Calculated properties

- monoclinic O2Zr, Li at the Zr position (LiZr), C1-symmetric defect with net charge -3: HSE06 at r2SCAN's lattice shortest Li–O bond length at the defect 1.929 Å